DFT results

## tetragonal Mo$_{2}$Si (molybdenum silicide) (I4/mcm)
v2-sregTM results
DOS near E$_{F}$ (about ±0.2 eV): 0.743 states/eV per atom

## trigonal MoHf$_{2}$Se$_{3}$Te$_{3}$ (P3m1)
LDA results
DOS near E$_{F}$ (about ±0.2 eV): 0.297 states/eV per atom